formula, space group, case, functional, remark, result
Zn16AuHo2, "R3m, No. 160", (0001) surface, r²SCAN, "on the HoZn3 side of (0001), C next to Ho, H to Ho and Zn", kinetic barrier to dissociation of surface-bound CH4 with the r2SCAN meta-GGA 1.32 eV; r2SCAN activation energy for CH4 dissociation from the gas phase 1.115 eV; transition-state energy ETS for dissociative adsorption of CH4 (r²SCAN) 1.12 eV
TbNiGe3, Cmmm, (131) surface, r²SCAN, "on (131), next to Ni", kinetic barrier to dissociation of surface-bound CH4 with the r2SCAN meta-GGA 1.25 eV; r2SCAN activation energy for CH4 dissociation from the gas phase 1.034 eV; transition-state energy ETS for dissociative adsorption of CH4 (r²SCAN) 1.03 eV
Rb2GeSe3, C2/m, (11-1) surface, r²SCAN, "on (11−1), C next to Ge, H to Se", "kinetic barrier to dissociation of surface-bound CH4 with the r2SCAN meta-GGA 2.83 eV; r2SCAN activation energy for CH4 dissociation from the gas phase 2.723 eV; energy of dissociatively adsorbed CH4 with adjacent fragments, using the r²SCAN functional 1.27 eV; transition-state energy ETS for dissociative adsorption of CH4 (r²SCAN) 2.72 eV"
VHfAs, "Pnma, No. 62", (210) surface, r²SCAN, "on (210), next to V", kinetic barrier to dissociation of surface-bound CH4 with the r2SCAN meta-GGA 0.60 eV; r2SCAN activation energy for CH4 dissociation from the gas phase 0.383 eV; transition-state energy ETS for dissociative adsorption of CH4 (r²SCAN) 0.38 eV
Rh6SrB4, "P6/mmm, No. 191", (10-10) surface, r²SCAN, "on the SrRh2 side of (10−10), next to Rh", "kinetic barrier to dissociation of surface-bound CH4 with the r2SCAN meta-GGA 0.24 eV; r2SCAN activation energy for CH4 dissociation from the gas phase 0.061 eV; energy of dissociatively adsorbed CH4 with adjacent fragments, using the r²SCAN functional -1.00 eV; transition-state energy ETS for dissociative adsorption of CH4 (r²SCAN) 0.06 eV"
Sn2Nb, "Fddd, No. 70", (011) surface, r²SCAN, "on (011), next to Nb", kinetic barrier to dissociation of surface-bound CH4 with the r2SCAN meta-GGA 1.04 eV; r2SCAN activation energy for CH4 dissociation from the gas phase 0.882 eV; transition-state energy ETS for dissociative adsorption of CH4 (r²SCAN) 0.88 eV
Nb5N6, P63/mcm, (10-12) surface, r²SCAN, "on (10−12), next to Nb", "kinetic barrier to dissociation of surface-bound CH4 with the r2SCAN meta-GGA 0.70 eV; r2SCAN activation energy for CH4 dissociation from the gas phase 0.496 eV; energy of dissociatively adsorbed CH4 with adjacent fragments, using the r²SCAN functional -0.50 eV; transition-state energy ETS for dissociative adsorption of CH4 (r²SCAN) 0.50 eV"
InAgTeSe, "I2_12_12_1, No. 24", (012) surface, r²SCAN, "on (012), C next to In, H to In and Se", kinetic barrier to dissociation of surface-bound CH4 with the r2SCAN meta-GGA 2.00 eV; r2SCAN activation energy for CH4 dissociation from the gas phase 1.912 eV; transition-state energy ETS for dissociative adsorption of CH4 (r²SCAN) 1.91 eV
AlSr2O4, "I4/mmm, No. 139", (001) surface, r²SCAN, "on (001), nearest to O", kinetic barrier to dissociation of surface-bound CH4 with the r2SCAN meta-GGA 0.50 eV; r2SCAN activation energy for CH4 dissociation from the gas phase 0.378 eV; transition-state energy ETS for dissociative adsorption of CH4 (r²SCAN) 0.38 eV
Ga2Sm2Se, "R-3m, No. 166", (01-15) surface, r²SCAN, "on (01−15), C next to Sm, H to Ga and Sm", "kinetic barrier to dissociation of surface-bound CH4 with the r2SCAN meta-GGA 1.40 eV; r2SCAN activation energy for CH4 dissociation from the gas phase 1.213 eV; energy of dissociatively adsorbed CH4 with adjacent fragments, using the r²SCAN functional 0.68 eV; transition-state energy ETS for dissociative adsorption of CH4 (r²SCAN) 1.21 eV"
β-W-type InNb3, -, (211) surface, r²SCAN, "on (211), next to Nb", "kinetic barrier to dissociation of surface-bound CH4 with the r2SCAN meta-GGA 0.46 eV; r2SCAN activation energy for CH4 dissociation from the gas phase 0.155 eV; energy of dissociatively adsorbed CH4 with adjacent fragments, using the r²SCAN functional -0.98 eV; transition-state energy ETS for dissociative adsorption of CH4 (r²SCAN) 0.15 eV"
rocksalt ZrC, -, (100) surface, r²SCAN, "on (100), C next to Zr, H to C and Zr", kinetic barrier to dissociation of surface-bound CH4 with the r2SCAN meta-GGA 1.24 eV; r2SCAN activation energy for CH4 dissociation from the gas phase 1.129 eV; transition-state energy ETS for dissociative adsorption of CH4 (r²SCAN) 1.13 eV
TlHgPr, "P6_3/mmc, No. 194", (11-20) surface, r²SCAN, "on (11−20), C next to Pr, H to Hg and Pr", kinetic barrier to dissociation of surface-bound CH4 with the r2SCAN meta-GGA 1.70 eV; r2SCAN activation energy for CH4 dissociation from the gas phase 1.512 eV; transition-state energy ETS for dissociative adsorption of CH4 (r²SCAN) 1.51 eV
AlPt2Y6, "Immm, No. 71", (100) surface, r²SCAN, "on (100), next to Y", kinetic barrier to dissociation of surface-bound CH4 with the r2SCAN meta-GGA 0.56 eV; r2SCAN activation energy for CH4 dissociation from the gas phase 0.392 eV; transition-state energy ETS for dissociative adsorption of CH4 (r²SCAN) 0.39 eV
Eu2VO4, I4/mmm, (100) surface, r²SCAN, "on (100), C next to V, H to O and V", kinetic barrier to dissociation of surface-bound CH4 with the r2SCAN meta-GGA 0.98 eV; r2SCAN activation energy for CH4 dissociation from the gas phase 0.781 eV; transition-state energy ETS for dissociative adsorption of CH4 (r²SCAN) 0.78 eV